First-principles data

r2SCAN run on Ir2La2MgLiSi4 (space group C222) finished: density of states N(E) averaged over approximately EF ± 0.2 eV = 0.561 states/eV per atom
PBEsol run on AgAu (space group P2_1/m), with the lattice vectors of AuIn finished: density of states N(E) averaged over approximately EF ± 0.2 eV = 0.303 states/eV per atom
r2SCAN run on Ga5NAs3Sb (space group R3m) finished: density of states N(E) averaged over approximately EF ± 0.2 eV = 0.073 states/eV per atom
HSE06 run on Al3Co (space group P6_3/mmc), uniaxial strain ε = +2.25% along [0001] finished: density of states N(E) averaged over approximately EF ± 0.2 eV = 0.145 states/eV per atom, strain energy = 6.146 meV per atom, σ_uniaxial (tensile > 0) = 6.271 GPa
AM05 run on AlZn2Au4 (space group I4/mmm), (001) biaxial strain, ε = +1.6% (remark: doubtful: it relaxed to a cell whose proportions differ from the given one's by over 8%) finished: density of states N(E) averaged over approximately EF ± 0.2 eV = 0.300 states/eV per atom, strain energy = 2.471 meV per atom, ⟨σ∥⟩ (tension positive) = 1.387 GPa
PBEsol run on In2Te (space group Cmcm) finished: density of states N(E) averaged over approximately EF ± 0.2 eV = 0.412 states/eV per atom
LDA run on InZnF6 (space group R-3), uniaxial strain ε = +1.2% along [0001] finished: density of states N(E) averaged over approximately EF ± 0.2 eV = 1.342 states/eV per atom
r²SCAN+rVV10 run on Sn3S5Te (space group P3m1) finished: density of states N(E) averaged over approximately EF ± 0.2 eV = 0.166 states/eV per atom
r2SCAN run on Ti2S3 (space group R-3), +3% [11-20] uniaxial strain, lateral dimensions fixed finished: density of states N(E) averaged over approximately EF ± 0.2 eV = 0.631 states/eV per atom, strain energy = 7.622 meV per atom, σ_uniaxial (tensile > 0) = 4.405 GPa
PBEsol run on Pt3Cu4 (space group R3m), +1.5% biaxial strain in the (10-10) plane finished: density of states N(E) averaged over approximately EF ± 0.2 eV = 0.509 states/eV per atom, strain energy = 6.228 meV per atom, ⟨σ∥⟩ (tension positive) = 5.055 GPa
LDA run on Ca2Pd3As (space group R-3m) finished: density of states N(E) averaged over approximately EF ± 0.2 eV = 0.434 states/eV per atom
r2SCAN run on Hf4BP3 (space group Pm-3m), at 1.5 GPa finished: density of states N(E) averaged over approximately EF ± 0.2 eV = 0.319 states/eV per atom